Simulation summary

With PET-OMAD-S (machine-learned potential), we obtain for the (110) surface of Ca5Ag in P4/mmm (8.0 Å film) a surface energy of 0.47 J/m2. With HISS, we obtain for the (11-20) surface of Cd2HgSSe2 in P3m1 (4.3 Å film) a computed electronic band gap of 2.83 eV. With r²SCAN+D3(BJ), we obtain for MgSc2Br6 in C2/m an average DOS within approximately ±0.2 eV of the Fermi level of 0.637 states/eV per atom. With HISS, we obtain for the NaTl2CrCl6(11-20) surface in P-3m1 (d_slab = 13.8 Å) an electron affinity χ of 3.78 eV. With PBEsol+DMFT, we obtain for the point defect Zn(Co) in MnCo2Ge in Fm-3m (1/16 substitution) a largest local d moment surviving at long times in the paramagnet of 3.416 μB and a max. instantaneous d moment of 3.593 μB. Calculations on Bi substituting for Hf in HfZrSSe3 in P-3m1 (1 in 8) with DFT (LDA) yield a computed energy separation between the highest filled and lowest empty states of 0.000 eV. Calculations on Cs2MnCl4Br2 in I4/mmm with MACE-MPA-0 (machine-learned potential) yield a formation energy per atom of -1.53 eV per atom. Calculations on a neutral Rh-on-Ce antisite in Ce4Rh12Si in Im-3m (34-atom cell) with DFT (r2SCAN) yield an average DOS within approximately ±0.4 eV of the Fermi level of 1.048 states/eV per atom. With PET-OMat-S (machine-learned potential), we obtain for BaSrHfS4 in Cmmm a V/N of 27.0 Å3/atom. Calculations on Co3Cu3S8 in R-3m with DFT (r2SCAN) yield an average DOS within approximately ±0.4 eV of the Fermi level of 0.514 states/eV per atom. With DFT-PBEsol, we obtain for the point defect Ni(Cr) in CrRh3 in P63/mmc (doped with 16.7% nickel) (remark: doubtful) a total spin magnetic moment of the cell of 1.848 μB. Calculations on the point defect Cu(Pt) in PtCoO2 delafossite (1/7 substitution) with r²SCAN+rVV10 (remark: doubtful: the average over energy may be far from the value at the Fermi level itself, and can even change the other way) yield an average DOS within approximately ±0.4 eV of the Fermi level of 0.141 states/eV per atom. Calculations on the (100) surface of Hg3ZnTe4 in I-42m (9.6 Å film) with r²SCAN+D3(BJ)-ATM yield an ionisation energy of 5.42 eV. With r²SCAN+D3(BJ), we obtain for NbV2Sn2S10 in P-3m1 an average DOS within approximately ±0.4 eV of the Fermi level of 0.399 states/eV per atom, a spin polarization near the Fermi level of 67.63 % and a maximum site-projected spin moment of 1.266 μB. With DFT-PBEsol, we obtain for the point defect Hg(In) in Ba3InSe4Cl in I4/mcm (1/4 substitution) (remark: doubtful: it relaxed to a cell whose proportions differ from the given one's by over 8%) a computed largest energy gap near the Fermi level of 2.200 eV and a computed energy separation between the highest filled and lowest empty states of 0.000 eV. With DFT (r2SCAN), we obtain for the BaAgCuSb2(100) surface in P4/nmm (d_slab = 4.7 Å) an average DOS within approximately ±0.2 eV of the Fermi level of 0.435 states/eV per atom. With DFT (LDA), we obtain for a two-dimensional crystal of HfS2 in R-3m (number of layers: 3) an electron affinity χ of 5.49 eV. Calculations on In4GaP5 in I-4 with DFT-PBEsol (remark: without LO-TO splitting) yield a highest-frequency Γ mode without LO–TO splitting of 351 cm^-1. Calculations on the PtSbSe(11-20) surface in P3m1 (d_slab = 15.5 Å) with DFT (r2SCAN) yield a mean nearest-neighbour distance of 2.563 angstrom, a height difference between the highest and lowest nuclei in the film of 14.83 angstrom and a minimum nearest-neighbour distance of 2.420 angstrom. With DFT (r2SCAN), we obtain for In2GaAl2As5 in C2 a length of lattice vector a of 13.02 angstrom, a b lattice parameter of 5.845 angstrom, a unit-cell parameter c of 9.209 angstrom, a crystallographic density D_x of 4.857 g cm⁻³, a mean nearest-neighbour distance of 2.493 angstrom and a lattice angle β of the conventional cell of 134.7 degrees. Calculations on the RuWO5(110) surface in Pmma (d_slab = 4.0 Å) with HSE03+SOC (remark: doubtful: it includes the strain energy of another functional's geometry) yield a surface energy of 1.34 J/m2. With DFT (r2SCAN), we obtain for a neutral O vacancy in double perovskite Ba2CdWO6 in Fm-3m (30-atom cell) (remark: doubtful: the result may have an error that comes from the set-up or the analysis) a mean radial displacement of the defect's first coordination shell (positive outward) of 0.036 angstrom. Calculations on the neutral point defect O(i) in MgSnFeF6 in C2 (relative to the pure elements, supercell of 27 atoms) with r²SCAN+rVV10 (remark: doubtful: it includes the strain energy of another functional's geometry) yield an E_f of -2.12 eV. Calculations on the neutral point defect v(Al) (site 1 of 4) in In3GaAl4As8 in Pm (relative to the pure elements, supercell of 32 atoms) with hybrid DFT (HSE06) (remark: doubtful: it includes the strain energy of another functional's geometry) yield an E_f of 4.70 eV. Calculations on the neutral point defect v(Ru) (next to 4 Al, 1 Nb and 3 Ti) in Ti2NbRu6Al3 in C2/m (cell size N_atoms = 24) with HSE12s yield an average DOS within approximately ±0.4 eV of the Fermi level of 0.388 states/eV per atom. With DFT (r2SCAN), we obtain for a neutral Hg interstitial in CdHg4Zn3Te8 in Cmm2 (32-atom cell) (remark: doubtful) a total spin magnetic moment of the cell of 0.250 μB and a maximum site-projected spin moment of 0.071 μB. Calculations on the (110) surface of B2 ScZn in Pm-3m (4.7 Å film) with r²SCAN+D3(BJ)-ATM yield a surface energy of 1.65 J/m2. Calculations on the MgSc2In(110) surface in Pmmm (d_slab = 10.3 Å) with SG4 (remark: doubtful: it includes the strain energy of another functional's geometry) yield a surface energy of 1.23 J/m2. With DFT (LDA), we obtain for a two-dimensional crystal of β-InSe (number of layers: 2) a hole eff. mass (directional harmonic avg.) of 2.046 m_0. Calculations on Sc25Cd2N27 in R-3m (far pair) with DFT (r2SCAN) yield a shortest Cd–Cd distance of 5.532 angstrom. With r²SCAN+SOC, we obtain for the (110) surface of ThRhSb in F-43m (11.7 Å film) an ionisation energy of 3.56 eV. Calculations on CaSnTeO6 in P312 with HISS yield a computed E_g (direct) of 5.944 eV.